First-principles data

Compound, Symmetry, Functional, Formation energy from the elements [eV/atom]
Ti3Nb3Ge4, Amm2, BEEF-vdW, -0.56
Lu4FeZn3, P4/mmm, DFT (r2SCAN), -0.22